First-principles data

Within DFT (PBEsol), MgTlBiCl6 in P312 (remark: without LO-TO splitting) is found to have a top optical phonon of 271 cm⁻¹.